{"formula": "Rb3MnRh2Sn4O14", "sg": "P-1", "xc": "r²SCAN", "volume [Å^3/atom]": 16.6}
{"formula": "ScRh5Al7", "sg": "Imm2", "xc": "PBEsol", "volume [Å^3/atom]": 15.1}
{"formula": "Sr3Ga2O6", "sg": "I4/mmm", "xc": "r2SCAN+rVV10", "volume [Å^3/atom]": 13.5}
{"formula": "TiNbN2", "sg": "I41/amd", "xc": "r²SCAN", "volume [Å^3/atom]": 10.1}
{"formula": "Cs2NaLi4SbTe2", "sg": "P4/nmm", "xc": "HSE06+D3", "volume [Å^3/atom]": 26.1}
{"formula": "Ta3Nb4B4C4", "sg": "Immm", "xc": "r²SCAN", "volume [Å^3/atom]": 10.9}
{"formula": "NaZr8TaC8Sb2", "sg": "P3m1", "xc": "r²SCAN", "volume [Å^3/atom]": 15.0}
{"formula": "ScNbFeAl3", "sg": "P-3m1", "xc": "r²SCAN", "volume [Å^3/atom]": 16.0}